We ran r2SCAN, for the best-conducting or the mean polarisation on ScZr3Ru4 in Im-3m (wavelength: 1550, thickness: 10) (remark: above a zero of ε1 at 0.97 eV that is too damped to count) and found that its energy of the first plasmon for the polarisation of highest conductivity or averaged over polarisations is 11.59 eV.
When BaWO3F2 in P2_1 is calculated with r²SCAN, the shear modulus μ is 25 GPa and the Young's modulus is 63 GPa.